Computed values

VFe14Ir (Cmmm), neutral Fe vacancy (site 3 of 6), 32-atom cell by DFT-r2SCAN (remark: doubtful) -> mean outward relaxation of the nearest neighbours around the defect -0.061 Å, largest atomic shift in the host crystal 0.071 Å
MnAl5 (P-62m), neutral Al vacancy (next to 10 Al and 2 Mn), 36-atom cell by DFT-r2SCAN (remark: doubtful) -> mean outward relaxation of the nearest neighbours around the defect -0.039 Å, largest atomic shift in the host crystal 0.180 Å
triclinic RhSi<sub>3</sub>Y<sub>3</sub> (P-1), point defect V<sub>Si</sub><sup>×</sup> (next to 3 Rh, 1 Si and 5 Y), 28-atom cell by DFT-r2SCAN -> mean outward relaxation of the nearest neighbours around the defect 0.043 Å, largest atomic shift in the host crystal 0.345 Å
tetragonal Au<sub>3</sub>La<sub>2</sub>RhZn<sub>4</sub> (P-4m2), point defect V<sub>Zn</sub><sup>×</sup> (site 1 of 3), 30-atom cell by DFT-r2SCAN -> mean outward relaxation of the nearest neighbours around the defect -0.037 Å, largest atomic shift in the host crystal 0.048 Å